DFT results

- Al₃AuRu₂, (110)-cut slab, ~11 Å thick, indexed on the ordered crystal's axes, outermost Al replaced by In: optPBE-vdW density of states within about 0.2 eV of the Fermi level 0.591 states/eV per atom